Relaxed structures from a DFT study of N on O's site near the interface of amorphous HfO2 on amorphous InGaZn4O7

They can include metastable forms and reference structures, such as a clean host or a free molecule. Learned potentials proposed many of the starting structures, and made any amorphous part.

A periodic cell (Ga22Hf80In22NO313Zn88, charge +5), relaxed in HSE06:
526
Lattice="11 11 0 -11 11 0 0 0 26.5684" pbc="T T T"
O -6.636 8.64 0.093
O 4.956 8.507 0.16
O 3.036 6.519 0.644
O 0.196 7.245 0.638
O 2.903 17.489 0.625
O -0.143 18.146 0.579
In 1.393 2.481 0.854
Zn 2.002 8.204 0.912
O -4.241 8.973 0.869
O -1.313 9.508 0.874
In 1.476 13.513 0.888
O 9.43 9.511 1.013
Zn 0.096 10.852 1
Zn -0.086 21.811 0.994
Zn -3.705 7.095 1.086
O -9.248 10.001 1.198
Zn -3.452 17.711 1.161
O -4.891 5.551 1.328
Zn -8.224 8.394 1.326
N 5.53 8.367 1.277
O 1.87 10.004 1.318
O 5.404 10.898 1.311
O -4.868 16.442 1.278
O 1.374 4.472 1.426
Zn -5.227 12.848 1.437
Zn 5.777 12.848 1.43
O 1.254 15.481 1.448
O -5.878 11.005 1.51
In -3.083 10.544 1.561
In 7.656 10.487 1.655
Zn 4.265 5.45 1.878
Zn 4.339 17.019 1.937
O -0.273 1.58 2.012
Zn 3.469 10.915 1.996
O -0.197 12.601 2.006
Zn -7.768 11.023 2.064
Zn -0.919 7.947 2.211
O 4.783 8.002 2.17
Zn -0.905 18.944 2.25
O -3.312 12.482 2.303
Zn -5.504 9.151 2.416
O 7.638 12.399 2.408
O 2.665 12.714 2.441
O -8.501 12.789 2.485
O -5.95 14.439 2.463
O 5.319 14.236 2.633
O -2.188 4.082 2.7
Zn -4.164 4.386 2.717
O -2.25 15.107 2.746
Ga -1.825 2.315 2.803
O -2.619 7.215 2.773
O -6.841 7.85 2.788
Ga -1.776 13.359 2.781
Zn -4.23 15.302 2.801
O -2.636 18.192 2.78
Zn 1.353 5.164 3.176
Zn 1.402 16.187 3.197
O -3.985 9.936 3.532
O 3.317 5.538 3.575
O 6.996 9.837 3.639
O 3.384 16.453 3.613
Zn 0.855 1.81 3.702
O 0.024 6.463 3.699
Zn 0.954 12.771 3.679
In 3.648 14.202 3.73
O 0.037 17.48 3.687
In -7.417 14.077 3.807
Zn 5.441 8.733 3.932
O -0.766 9.151 3.921
O 4.089 10.287 3.896
O -7.106 10.608 3.952
O -0.743 20.134 3.982
In -2.045 5.671 4.138
In -2.095 16.702 4.188
Zn 5.79 11.35 4.331
O 1.618 3.518 4.393
Zn -2.871 8.65 4.438
Zn -5.283 11.174 4.358
O 1.663 14.484 4.363
O -1.116 1.833 4.522
O 2.147 8.264 4.527
O -1.088 12.83 4.487
Ga 3.641 18.12 4.491
O -3.987 4.838 4.641
O 2.167 19.337 4.625
Zn 8.334 8.823 4.741
Zn -0.935 10.914 4.729
O -4.079 15.951 4.654
Ga 0.333 7.923 4.79
Zn 10.184 10.916 4.798
Ga 0.398 18.879 4.821
Ga 3.266 6.771 4.955
O 1.316 11.271 5.045
O 4.936 13.011 5.029
O -6.016 13.095 5.021
Ga 2.714 9.97 5.089
O -9.766 11.305 5.113
Ga -8.289 10.036 5.174
O 4.925 7.519 5.3
Zn 6.289 14.325 5.521
Zn -4.706 14.422 5.572
O -2.794 7.164 5.659
O -5.985 7.395 5.653
O -2.812 18.183 5.742
O -1.041 15.908 5.849
Zn 0.887 4.596 5.888
O -1.071 4.912 5.883
Zn 0.966 15.616 5.892
Zn -1.531 3.008 6.126
Zn -4.558 6.115 6.082
O 8.873 10.318 6.122
O -2.135 10.365 6.125
Zn -1.482 14.007 6.109
O 2.301 5.916 6.3
O -5.014 10.84 6.326
O 5.985 10.764 6.313
Zn -4.58 17.261 6.323
O 2.222 16.981 6.4
O 0.027 7.858 6.59
Ga 1.187 12.31 6.623
O -0.002 18.868 6.599
Ga 1.143 1.336 6.678
O 7.7 13.328 6.724
O -3.286 13.395 6.724
Zn -5.677 8.969 6.761
Zn 5.177 8.976 6.836
O 3.295 9.591 6.799
Zn 4.651 12.223 6.791
Zn -6.365 12.251 6.757
O 0.387 2.968 6.943
O -7.642 9.619 6.86
Ga 7.637 11.425 6.946
Ga -3.354 11.481 6.928
O 0.426 13.942 6.893
O 5.315 15.482 6.905
O -5.683 15.575 6.954
In -1.637 6.552 7.332
In -1.554 17.485 7.34
Zn -0.837 9.549 7.409
O 2.83 12.134 7.412
O -8.192 12.162 7.419
Zn 3.636 16.232 7.5
Zn -0.781 20.502 7.468
Zn 3.63 5.168 7.638
O 0.017 0.301 7.699
O 0.103 11.274 7.687
Zn 1.79 18.429 7.72
Zn 1.544 7.346 7.903
O -3.387 5.475 8.008
O 5.885 7.634 7.98
O -3.274 16.372 8.039
O -4.694 8.302 8.344
Ga 2.635 10.401 8.445
Ga -8.352 10.418 8.457
O 5.255 12.935 8.51
O -5.789 13 8.484
In -4.429 14.611 8.456
In 6.512 14.63 8.458
Zn 0.592 3.875 8.741
O -0.17 5.7 8.677
O 7.625 11.127 8.738
O -3.352 11.229 8.734
Zn 0.672 14.871 8.695
O -0.218 16.607 8.715
O 3.191 6.746 8.818
O -1.643 8.36 8.762
O 1.368 9.085 8.832
O -1.654 19.341 8.808
O 1.378 20.075 8.764
O 2.627 15.093 8.924
O 3.435 17.869 8.899
O 2.551 4.057 8.978
Zn -7.716 13.277 9.221
Zn 3.326 13.298 9.213
Ga 0.197 0.905 9.437
Ga 0.261 11.916 9.422
Zn 4.455 8.144 9.454
Zn -6.388 8.317 9.466
O 4.196 10.116 9.522
In -4.266 6.432 9.625
O -6.836 10.222 9.601
Zn 5.749 11.402 9.614
Zn -5.272 11.506 9.597
In -4.209 17.43 9.556
O -0.363 2.574 9.816
In -3.328 9.32 9.805
O -9.008 11.702 9.825
O 2.06 11.707 9.813
O -0.258 13.591 9.804
In 7.934 9.418 9.995
O 5.348 15.871 10.028
O -5.653 15.921 10.055
Ga -0.686 5.973 10.429
In -0.096 8.998 10.361
O 10.059 10.845 10.37
O -0.922 10.92 10.365
Zn -2.752 12.325 10.433
O -3.658 14.095 10.42
O 7.378 14.147 10.412
In 0.051 19.954 10.413
In 3.291 5.457 10.498
Zn 8.248 12.408 10.496
In 3.293 16.47 10.474
Ga -0.673 16.919 10.451
O 6.287 8.157 10.609
O -2.529 6.134 10.844
O -4.931 7.976 10.846
O -2.528 17.12 10.86
O -6.96 13.079 11.05
O 4.085 13.052 11.042
O 0.616 18.081 11.048
O 0.525 7.174 11.07
O -4.115 10.971 11.086
O 6.971 11.029 11.14
Zn -5.445 14.333 11.382
Zn 5.576 14.326 11.383
O 3.821 7.308 11.479
O -2.067 8.896 11.493
In -7.662 10.963 11.539
In 3.348 10.972 11.521
Zn -2.529 4.299 11.627
Zn -2.551 15.254 11.602
O -1.876 19.856 11.632
O -0.508 4.589 11.658
O -0.561 15.552 11.699
Zn -0.209 2.659 11.777
Zn -0.208 13.624 11.765
O -9.397 9.759 11.917
O 1.587 9.858 11.938
Zn 2.111 8.007 12.095
O 2.309 15.578 12.097
O 3.757 17.862 12.101
O 2.394 4.689 12.197
Zn 2.117 18.912 12.206
Ga 5.316 8.055 12.295
Zn -1.595 10.655 12.253
Zn 9.519 10.686 12.311
O -1.92 12.622 12.283
O 9.125 12.635 12.325
Zn -8.24 13.67 12.436
Zn 2.774 13.654 12.419
O 4.793 9.779 12.54
Zn -2.629 18.335 12.546
Zn -2.654 7.396 12.551
Ga -5.804 7.933 12.573
O -6.291 9.71 12.577
Zn -4.64 10.781 12.941
O 1.032 1.834 12.972
Zn 6.399 10.862 12.994
O 1.038 12.843 12.987
Zn 0.547 5.519 13.086
Zn 0.553 16.445 13.084
O -5.869 15.003 13.19
O 5.172 15.013 13.174
O 6.519 7.068 13.277
O -4.411 7.041 13.414
O -2.773 4.145 13.548
O -7.262 11.912 13.459
O 3.779 11.933 13.458
O -2.823 15.115 13.531
Zn 3.508 16.116 13.617
O 1.496 7.176 13.715
Zn -9.897 10.867 13.737
Zn 1.047 10.896 13.701
Zn 3.479 4.96 13.833
O -4.466 12.616 13.783
O 6.602 12.666 13.821
Ga -2.744 13.288 13.845
O 1.407 18.111 13.798
O -1.366 6.678 13.855
O -0.793 9.999 13.873
Ga 8.327 13.326 13.902
Zn -4.508 16.117 13.905
O -1.403 17.651 13.883
O -0.739 21.005 13.937
Zn -4.481 5.099 13.965
Zn -0.194 8.164 14.301
O -3.841 9.611 14.299
O 7.191 9.606 14.282
Zn -0.231 19.13 14.342
O 2.928 3.126 14.45
O 2.986 14.195 14.416
O -0.057 4.301 14.627
Zn -6.9 10.233 14.619
Zn 4.083 10.274 14.616
O -0.077 15.265 14.646
O -6.463 8.192 14.736
Hf -6.19 13.194 14.711
Hf 4.838 13.252 14.687
O 4.508 8.244 14.768
O -8.787 9.703 14.897
O 2.181 9.771 14.913
Hf 1.072 2.665 15.004
Hf 1.154 13.713 14.99
O -1.592 1.601 15.204
O -1.731 12.54 15.177
Hf -1.73 16.259 15.338
Hf -1.695 5.298 15.354
Hf 2.591 7.744 15.412
Hf 8.773 10.323 15.395
Hf -2.256 10.35 15.374
O 3.128 16.75 15.437
Hf 2.593 18.7 15.44
O 3.063 5.767 15.516
Hf -4.483 7.859 15.53
Hf 6.502 7.887 15.466
O -3.753 16.927 15.528
O -3.711 5.917 15.607
O -9.984 11.828 15.618
O 0.952 11.899 15.63
O -6.218 11.664 16.037
O 4.794 11.706 16.021
O 5.138 14.782 16.048
O 0.643 7.955 16.13
O -2.513 8.357 16.101
O -5.933 14.766 16.051
O -2.502 19.349 16.079
O -2.772 3.794 16.233
O -2.841 14.788 16.231
O 0.662 18.957 16.174
O 7.57 11.507 16.512
O -0.748 10.021 16.62
O -3.452 11.459 16.584
O -0.746 21.004 16.664
O 1.784 3.293 16.813
O 1.85 14.325 16.818
Hf -9.672 10.257 16.888
Hf 1.31 10.298 16.865
O -5.601 6.565 17.023
O 5.414 6.576 17.005
O -5.11 9.092 17.037
O 5.92 9.113 16.991
Hf 3.415 15.623 17.106
O -1.201 17.024 17.125
Hf 3.349 4.598 17.167
O -1.161 6.045 17.15
O -8.084 8.763 17.205
O 2.895 8.771 17.203
Hf -2.271 13.089 17.214
Hf 8.764 13.096 17.221
Hf -4.433 15.73 17.339
Hf -4.389 4.738 17.368
Hf -0.91 8.067 17.44
Hf -0.899 19.028 17.457
Hf 5.88 11.082 17.643
Hf -5.141 11.053 17.689
O -0.742 14.511 18.026
O -0.745 3.519 18.092
Hf 4.501 7.951 18.14
O -9.047 11.671 18.12
O 1.954 11.703 18.092
Hf -6.514 7.923 18.195
O -0.827 1.041 18.295
O 2.98 6.221 18.338
O -0.86 12.049 18.313
O -3.758 13.861 18.329
O 7.264 13.884 18.321
O 2.979 17.215 18.299
Hf 0.911 2.28 18.522
Hf 0.921 13.304 18.501
O -6.113 15.261 18.501
O 4.903 15.269 18.507
O 0.323 9.405 18.644
O 0.325 20.385 18.666
O -3.306 5.841 18.762
O -3.321 16.838 18.753
O -2.24 8.67 18.926
O 4.765 9.888 18.943
O -2.26 19.652 18.891
O -6.277 9.871 18.989
O -3.509 11.266 19.046
O 7.519 11.297 18.975
O 2.338 3.793 19.185
Hf -1.44 5.108 19.187
O -5.914 12.475 19.222
O 5.109 12.498 19.207
O 2.331 14.783 19.224
Hf -1.43 16.071 19.163
O 0.299 17.844 19.327
O 0.334 6.883 19.385
Hf -1.629 10.609 19.565
Hf 9.374 10.597 19.551
O -5.359 7.417 19.846
O 5.595 7.385 19.807
Hf 1.881 5.692 20.047
Hf 1.867 16.681 20.033
Hf -6.81 14.195 20.07
Hf 4.191 14.23 20.082
Hf -3.349 18.57 20.169
Hf -3.329 7.666 20.276
Hf -3.791 12.97 20.316
Hf 7.212 12.997 20.265
O -2.36 3.655 20.392
Hf 1.071 8.759 20.358
O -2.338 14.602 20.359
Hf 1.059 19.751 20.379
O 0.633 1.999 20.534
Hf 4.371 10.967 20.532
O 0.647 12.976 20.52
O 2.416 10.291 20.572
Hf -6.655 10.956 20.577
O 2.762 18.566 20.6
O -0.043 4.683 20.745
O 2.751 7.555 20.658
O -8.604 10.272 20.683
O -0.047 15.649 20.703
O 8.979 12.133 20.813
O -1.984 6.409 20.926
O -2.015 12.095 20.876
O -2.012 17.354 20.911
O -0.098 10.324 21.068
O -5.109 14.411 21.095
O 5.898 14.39 21.132
O -0.121 21.346 21.055
O 3.554 4.968 21.184
O -7.674 12.653 21.201
O 3.35 12.654 21.189
O 3.578 16.016 21.177
O -2.614 9.5 21.322
O 8.39 9.492 21.25
O -4.849 11.504 21.438
O 6.191 11.507 21.392
Hf -0.975 13.714 21.541
Hf -0.998 2.734 21.558
Hf 4.683 7.381 21.638
Hf -6.303 7.385 21.667
O 4.785 9.413 21.83
Hf 1.607 11.706 21.831
O -6.281 9.427 21.915
Hf -9.437 11.722 21.864
O 6.76 7.9 22.069
O -0.032 8.003 22.13
O -0.067 18.974 22.067
O -4.265 7.973 22.16
O 1.374 16.955 22.294
Hf -0.742 5.869 22.416
O 1.4 5.966 22.391
Hf -0.771 16.874 22.415
Hf 6.759 9.955 22.492
O -5.246 5.9 22.674
O 5.713 5.891 22.668
Hf -4.397 10.021 22.701
O -3.177 13.53 22.661
O 7.901 13.55 22.685
Hf -1.128 9.889 22.834
O 1.734 3.213 22.947
Hf -4.491 15.059 22.945
Hf -1.023 20.866 22.883
O -0.196 1.157 22.955
O 1.751 9.741 23.042
O -0.134 12.13 22.962
O 1.753 14.288 23.004
Hf 6.541 15.087 22.953
Hf 2.938 4.646 23.089
O -9.602 9.742 23.124
Hf 2.932 15.753 23.11
O -0.685 3.943 23.2
O -0.711 14.93 23.164
O -2.702 5.511 23.428
O 3.544 7.261 23.375
O 3.537 18.274 23.351
Hf 1.519 7.769 23.5
O 8.293 10.884 23.491
O -2.724 16.517 23.473
Hf 1.502 18.696 23.487
O -2.721 10.879 23.576
O -6.395 14.48 23.627
O 4.603 14.584 23.656
O -8.701 11.96 23.843
O 2.382 12.037 23.803
O -2.172 19.287 23.791
O -2.148 8.302 23.87
Hf -3.883 18.103 24.025
Hf -3.881 7.084 24.106
O -5.305 11.6 24.241
O 5.712 11.853 24.255
O 6.057 9.001 24.367
Hf 0.512 2.464 24.481
O -4.927 8.899 24.492
Hf 7.826 12.539 24.538
Hf 0.505 13.511 24.487
O -0.08 17.765 24.51
O 0.053 6.744 24.622
Hf -3.268 12.508 24.63
O -0.091 9.582 24.726
Hf -6.997 12.875 24.835
Hf 3.975 13.055 24.845
Zn -1.887 15.13 24.844
O 2.396 16.721 24.841
Zn -1.896 4.192 24.87
O 2.554 5.591 24.909
O -3.838 14.572 24.935
O 7.156 14.581 24.948
O -0.329 20.758 24.915
Hf 1.862 10.502 25.002
O -1.463 2.149 25.131
Hf -9.22 10.432 25.14
O -1.483 13.107 25.087
O 5.639 6.126 25.238
O -5.393 6.168 25.276
O 2.118 19.408 25.29
Hf 3.92 7.024 25.388
O 2.374 8.476 25.369
Hf -7.113 7.167 25.455
O 2.34 2.916 25.604
O 2.333 13.978 25.633
O -0.071 4.135 25.745
Hf -1.153 8.112 25.668
Hf 5.612 10.472 25.705
O -0.079 15.158 25.712
Hf -1.214 19.143 25.672
O -7.358 11.054 25.785
O 3.682 11.091 25.782
O -2.746 6.928 25.943
Hf -5.455 10.204 26.023
O 0.797 11.926 26.029
O -3.001 18.26 25.987
O 0.725 0.934 26.078
O 7.399 11.209 26.2
Zn -5.085 15.348 26.201
Zn 5.912 15.436 26.242
Hf 1.087 5.577 26.334
O -3.732 11.394 26.3
O -5.941 13.604 26.361
O 5.042 13.67 26.41
Hf 1.025 16.675 26.386
